First-principles data

aqueous equilibrium [TaO(OH)4(H2O)]⁻ + C2H5NO2 ⇌ [TaO(C2H4NO2)(OH)3]⁻ + 2 H2O, ligand, in any protonation state: glycinate / ωB97M-V/C-PCM//B3LYP-D4 with no outer waters (remark: not checked against measurements, and ωB97M-V/SMD's mean absolute error on binding constants is 8.1 log units) / log10 of the equilibrium constant at 25 °C: 9.6
a-InGaZnO4 (cooling rate 270 K/ps), O atom (neighbours Zn at 1.93 Å (which has 4 O), Zn at 2.05 Å (4 O), In at 2.18 Å (6 O), In at 2.39 Å (6 O); 2.59 Å from the defect) at an O vacancy (charge 0; the missing O was bonded to 1 In, 1 Ga and 2 Zn; nearest metals Ga at 1.5 Å, Zn at 1.8 Å, In at 2.3 Å, Zn at 2.6 Å and Ga at 3.4 Å), 1 eV broadening, energies calibrated against the measured ZnO peak / r²SCAN with half a core hole (remark: not checked against measurements; a learned potential made the glass; the structure isn't a minimum in HSE06; includes a lasting rearrangement of the glass) / peak cross-section of the O K-edge absorption (1st of 3 peaks): 0.99 Mb / peak cross-section of the O K-edge absorption (2nd of 3 peaks): 0.84 Mb / peak cross-section of the O K-edge absorption (3rd of 3 peaks): 0.73 Mb
amorphous Al2O3 with 7.2 OH per nm², C atom (bonded to 3 H and Al; one of 2 alike) of intact adsorbed AlHMe2, coverage 0.90 per nm² / r²SCAN+rVV10 (remark: one small patch, and a learned potential made the glass; the surface is metastable, as it has a lower form; a bond of the surface opens) / shortest bond length C-H: 1.09 Å / longest bond length C-H: 1.10 Å / bond length C-Al: 1.97 Å / height above the adsorbate-free surface's top heavy atom: 0.9 Å
fluorinated monoclinic HfO2(-111), with 18.3 F per nm², ligand transfer F* + GeCl4 → Cl* + GeFCl3, which hands Cl to a top Hf atom (originally bonded to 5 F and 3 O), 1.31 nm² cell / transition-state theory on HSE06-D3(BJ)//r²SCAN+rVV10 (remark: r2SCAN+rVV10 missed its lab check on barriers; the products lie above the transition state; the starting site has a lower form; the surface is metastable, as it has a lower form) / log10 of the rate of crossing the barrier in s⁻¹ (from the gas at 1 Torr, per free site, 150 °C): -7.0 / log10 of the rate of crossing the barrier in s⁻¹ (from the gas at 1 Torr, per free site, 250 °C): -5.6 / log10 of the rate of crossing the barrier in s⁻¹ (from the gas at 1 Torr, per free site, 350 °C): -4.6 / log10 of the rate constant of crossing the barrier in s⁻¹ (from the adsorbed state, 150 °C): -2.4 / log10 of the rate constant of crossing the barrier in s⁻¹ (from the adsorbed state, 250 °C): 0.2 / log10 of the rate constant of crossing the barrier in s⁻¹ (from the adsorbed state, 350 °C): 2.0
amorphous phase of In-Ga-Zn-O with 3:1:2 cation stoichiometry, In atom (bonded to 6 O at 2.05 to 2.39 Å), quenched structure 3, no defects / HSE06 on r²SCAN geometries (remark: such values missed their lab check, which had only other elements; a learned potential made the glass) / quadrupole coupling C_Q of ¹¹⁵In: -293 MHz
initially bare Mo(110), after adsorbing 14.3 S per nm², 0.84 nm² cell / RPBE//r²SCAN+rVV10 (remark: a rebuilt layer, which a real surface needn't reach; r2SCAN+rVV10 missed its lab check on level shifts) / work function: 5.25 eV / change in work function from the unmodified surface: 0.87 eV
GdScO3 perovskite, (001) film at +3% biaxial strain, space group Cc, pseudocubic axes a ≤ b, single domain at 0 K and fixed strain / r²SCAN+rVV10 with PBEsol's Born charges and ε∞ (remark: not checked against measurements) / permittivity between fields of ±1 MV/cm (normal to the film): 18.1 / polarization induced by 1 MV/cm (normal to the film, in the stiffer sense): 1.52 μC/cm² / energy density stored at 1 MV/cm (normal to the film, in the stiffer sense): 0.73 J/cm³
Si–Rb pair (neutral atoms, isolated), most stable electronic state found / scalar-relativistic r²SCAN / energy of the next electron configuration found above the lowest (2.2 Å apart): 0.07 eV / energy of the next electron configuration found above the lowest (2.4 Å apart): 0.65 eV
the aqueous cleavage of the Si-O bond of Si(CH3)2-O in the ring Si(CH3)2O(SiH2O)2 (a cluster model of a low-k organosilicate) by water (helped by H3PO4), 3 further explicit waters, etchant at 1 mol/L, direct path with no adduct / ωB97M-V/SMD//B3LYP-D4 (remark: this method missed its lab check) / Gibbs energy of the reactant complex relative to the separated reactants (25 °C): 23.3 kJ/mol / Gibbs energy of the transition state relative to the separated reactants (Si-O forms, Si-O breaks and 2 H transfers, 25 °C): 93.2 kJ/mol / Gibbs energy of the product complex relative to the separated reactants (25 °C): 22.7 kJ/mol
gas-phase dissociation MeNHNH2⁺ → NHMe⁺ (rearranged) + NH2, parent molecule: methylhydrazine / ωB97M-V//ωB97X-D3(BJ) (remark: not checked against measurements) / dissociation energy at 0 K: 1.17 eV
cubic BP, calculated under the RTA at a temperature of 300 K / PBEsol (partly with r²SCAN force constants) + Boltzmann transport (3- and 4-phonon and isotope scattering) / phonon frequency (below which 10% of the heat is carried): 1.5 THz / phonon frequency (below which 50% of the heat is carried): 5.4 THz / phonon frequency (below which 90% of the heat is carried): 9.6 THz
polar orthorhombic (Pca21) Hf0.5Zr0.5O2 with Ca on 6.25% of the cation sites and compensating vacancies on 3.12% of the O sites, film orientation (001), biaxial strain +2%, alloy model: one Hf15Zr15Ca2O62 SQS, domain state: single, tensor axes: 1 = long axis, 3 = P direction from the fluorite reference / r²SCAN+rVV10 (remark: not checked against measurements) / piezoelectric constant d33,f of a clamped film (along its normal): -5.13 pm/V